DFT results

DFT-PBEsol predicts that ZnAu<sub>2</sub>O<sub>4</sub> (zinc gold oxide) in #141 has a magnetic moment of 0.00 μB/atom. DFT-r2SCAN gives the Ti-Ir-Be compound TiIrBe<sub>2</sub> in #225 a magnetic moment of 0.00 μB/atom. DFT-r2SCAN gives the La-Cu-Ga compound La<sub>2</sub>Cu<sub>2</sub>Ga in #71 a magnetic moment of 0.00 μB/atom. DFT-r2SCAN gives TiNiSi-type LaPtSn a magnetic moment of 0.00 μB/atom. optB88-vdW gives the Ca-Cu compound Ca<sub>2</sub>Cu in #62 a magnetic moment of 0.00 μB/atom. r2SCAN+rVV10 predicts that PbGe<sub>2</sub>I<sub>6</sub> in #162 has a magnetic moment of 0.00 μB/atom. DFT-r2SCAN gives La<sub>6</sub>Sn<sub>3</sub>O<sub>2</sub> (lanthanum tin oxide) in #139 a magnetic moment of 0.00 μB/atom. r2SCANh predicts that FeGa<sub>7</sub>Al<sub>24</sub>N<sub>32</sub> (iron gallium aluminum nitride) in #8 (remark: the magnetic order is undecided) has a magnetic moment of 0.08 μB/atom. DFT-r2SCAN gives NaBiS<sub>2</sub> (sodium bismuth sulfide) in #141 a magnetic moment of 0.00 μB/atom. DFT-r2SCAN gives Ag<sub>2</sub>In<sub>2</sub>GeSe<sub>6</sub> in #9 a magnetic moment of 0.00 μB/atom. DFT-r2SCAN predicts that LaPd2Pt3 in P6/mmm has a magnetic moment of 0.00 μB/atom. r2SCAN+rVV10 gives MgGaO(BO3) in Pnma a magnetic moment of 0.00 μB/atom.